amorphous In-Ga-Zn-O (In:Ga:Zn = 5:1:6), Zn atom (neighbours O at 1.92, 1.94, 1.96 and 2.10 Å; nearest metal Zn at 3.05 Å; 1.87 Å from the defect) at an O vacancy (charge +2; the missing O was bonded to 1 In, 1 Ga and 2 Zn; nearest metals Zn at 1.9 Å, Zn at 2.2 Å, Ga at 2.4 Å, In at 2.6 Å and Zn at 3.1 Å)
functional: r²SCAN
remark: not checked against measurements; a learned potential made the glass; without the cell's charged background, about 0.2 eV higher per unit of positive charge; with the core hole its sign may differ
initial-state Zn 1s binding-energy shift (relative to its element's mean in the defect-free film): 0.27 eV
initial-state Zn 1s binding-energy shift (relative to the same atom without the defect): 0.40 eV

peracetic acid oxidation of the Si–H bond of the Si model cluster SiH(SiH3)F–H in aqueous solution, 3 additional explicit water molecules, 1 M etchant, stepwise oxidation
functional: LC-ωPBE-D3(BJ)/SMD//B3LYP-D4
remark: this method missed its lab check
Gibbs energy of the reactant complex relative to the separated reactants (25 °C): 22.5 kJ/mol
Gibbs energy of the first transition state relative to the separated reactants (Si-O forms and H transfer, 25 °C): 36.7 kJ/mol
Gibbs energy of the intermediate relative to the separated reactants (adduct, 25 °C): 36.2 kJ/mol
Gibbs energy of the second transition state relative to the separated reactants (H-O forms, Si-H breaks, O-O breaks and H transfer, 25 °C): 100.1 kJ/mol
Gibbs energy of the product complex relative to the separated reactants (25 °C): -425.2 kJ/mol

CrF3(01-12) at its fivefold site, reaction Cr(acac)* + F* + Sn(acac)2(g) → Cr(acac)2* + SnF(acac)(g) at a top Cr atom (originally bonded to 5 F), periodic surface cell, 1.27 nm² in area
functional: rev-vdW-DF2//r²SCAN+rVV10
remark: not checked against measurements; a state may be metastable; crowded by its periodic images; its electronic state is in doubt
reaction energy of the ligand's uptake: -0.55 eV

the reaction AlH2(CH3)* → AlH2* + CH3* on Al-terminated NiAl(100)
functional: r²SCAN+rVV10//rev-vdW-DF2
remark: the same calculation in rev-vdW-DF2 missed its lab check; no saddle was found on the path
energy of the proposed path's top above the adsorbed reactant: 0.65 eV
energy of the proposed path's top relative to the gas-phase reactant: -2.41 eV

interstitial O near the interface of Al2O3 on cation-terminated In0.5Ga0.5As(001), 0.7 Å into the In0.5Ga0.5As from interface 2, the lower cation-terminated (001) face of In0.5Ga0.5As against Al2O3, bonded to 1 As + 1 In at charge +2, bonded to 1 Al + 1 Ga + 1 In at charge -2
functional: HSE06
remark: one site in one model; the defect moves or rebonds away from this site; its depth differs with its charge; this method missed its lab check
isotropic As-75 hyperfine coupling of the atom with the most spin (charge state -1): -10.4 MHz

adsorbate-free W(110), band of the C-H stretch of CH bonded to two C and three W (one mode per cell) at the reacting site after the step RuCp2 → Ru(C5H5)* + C5H5*, computational cell 1.1 nm² in area
functional: PBEsol
remark: the product may have lower forms
mean length of the stretching bonds: 1.125 Å

reaction Al(dmap)Cl2* → AlCl2* + dmap* on Al/Cu-terminated η2-CuAl(001) (axes b < c < a), dmap: 1-dimethylamino-2-propoxide
functional: r²SCAN+rVV10//rev-vdW-DF2
remark: the same calculation in rev-vdW-DF2 missed its lab check; the surface itself rearranges; DFT didn't follow the whole path
activation barrier from the adsorbed reactant: 1.23 eV
energy of the transition state relative to the gas-phase reactant: -0.99 eV

H/Si0.5Ge0.5(100)-(2×1) at a coverage of one H on each dimer atom, etch step (*Ge)(*Si)(*SiH)GeF + HF(g) → (*Ge)(*Si)GeF2 + *SiH2 (HF breaking the Ge-Si dimer bond), Ge bound before reaction to one F (1.77 Å), two Si (2.40 and 2.46 Å) and another Ge (2.44 Å), of which the 2.46 Å bond breaks, 1.22 nm² in-plane cell
functional: HSE06-D3(BJ)//r²SCAN+rVV10
remark: r2SCAN+rVV10 missed its lab check on barriers; one random arrangement of the alloy
activation barrier (from the adsorbed state): 1.66 eV
transition-state energy (relative to the separated reactants): 1.17 eV
reverse barrier: 1.78 eV

CH2CCHC on the (111) surface of iridium precovered with 3.9 carbon atoms per nm², slab area 1.03 × 10⁻¹⁴ cm² per cell
functional: RPBE//rev-vdW-DF2
remark: the same calculation in rev-vdW-DF2 missed its lab check on clean surfaces; the search may have missed a lower arrangement of the layer
formation energy (against CH4(g) and H2(g)): 5.96 eV
change in adsorption energy from the clean surface (positive if weaker): 0.91 eV

reaction Rh(hfac)(CO)2* → Rh(CF3C(O)CC(CF3)O)(CO)2* + H* on Rh(211) precovered with 10.1 H per nm², 1.78 nm² cell, hfac: hexafluoroacetylacetonate
functional: optB88-vdW//rev-vdW-DF2
remark: the same calculation in rev-vdW-DF2 missed its lab check on clean surfaces' barriers; the barrier may be far too high, as the path may not begin at the reactant's lowest pose
activation barrier from the adsorbed reactant: 1.22 eV
energy of the transition state relative to the gas-phase reactant: -1.56 eV

a-GaZnO (Ga:Zn = 1:5), Ga atom (bonded to 4 O at 1.81 to 1.87 Å) (the 3rd highest in coupling of 3 such), pristine, quenched model 6
functional: LAK on r²SCAN geometries
remark: such values missed their lab check; a learned potential made the glass
quadrupole coupling C_Q of ⁷¹Ga: -15.1 MHz

single O2 molecule in an interstitial position in amorphous 1:1 Ga-Zn oxide, adjacent to a void, where the 0 charge state is a spin-triplet O2 molecule with one O coordinated to Zn at 2.36 Å and the other to no cation, E_F at the conduction band edge, with respect to gaseous O2
functional: DD-PBE0
remark: a learned potential made the glass; not checked against measurements, and a related check on crystals missed; without dispersion; one site in one model
formation energy (charge 0): 0.85 eV
formation energy (charge -1): -0.74 eV
formation energy (charge -2): -2.07 eV

W-substituted R3m InGaZnO4 (Zn-site fraction 6.25%, dopant density 7.7×10²⁰ cm⁻³), Ga and Zn in different layers, q = 0 dopant with periodic images, r2SCAN lattice of the undoped host, site point group 3m, no SOC
functional: TASK on r²SCAN geometries
remark: not checked against measurements
Fermi level above the conduction band edge (undoped host with as many electrons in rigid bands): 1.326 eV
density of states at the Fermi level (undoped host with as many electrons in rigid bands): 2.2e+21 per eV per cm³

gas-phase dissociative electron attachment e⁻ + Y(iPr)Cl2 → YCl2 + iPr⁻
functional: PBE0-D3(BJ)//ωB97X-D3(BJ)
remark: not checked against measurements
thermochemical threshold energy at 0 K: 2.90 eV

thermal ALD of Mo on Mo(321) from MoO2(acac)2, then O2, then H2, doses: 10 Pa for 2 s then 100 Pa for 10 s then 100 Pa for 10 s, with 5 s purges, acac: acetylacetonate
functional: a mean-field microkinetic model on rev-vdW-DF2 (worse than guessing on published processes)
remark: this model missed its lab check; every site acts as a step edge in the model; the precursor already loosens a ligand as it lands; the model has no sink for the precursor's carbon, so any that stays limits growth; saturation is unsure, as dense layers rebuild the surface; no growth of Mo, with solid MoO2 favoured; that may be false, as this functional puts deposition too far uphill
net Mo growth per cycle (100 °C): 0.00 atoms/nm²
net Mo growth per cycle (200 °C): 0.00 atoms/nm²
net Mo growth per cycle (300 °C): 0.00 atoms/nm²
net Mo growth per cycle (400 °C): 0.00 atoms/nm²

IGZO (InGaZnO4) in P2/m, monoclinic, substitutional Li impurity at the Zn site complexed with a substitutional N impurity at the O site, ordered cation arrangement, at the O site with 2 Ga and 2 Zn nearest neighbours, mean distance 1.99 Å, net magnetization 1 μB in charge state +3 and 2 μB in charge state +2, metastable structure in charge state +2
functional: HISS
remark: one charge is never the lowest (negative U); from an extrapolated curve; such values missed their lab check
relaxation energy (charge +2, from the geometry of charge +3): 1.47 eV
Huang Rhys factor (charge +2, from the geometry of charge +3): 48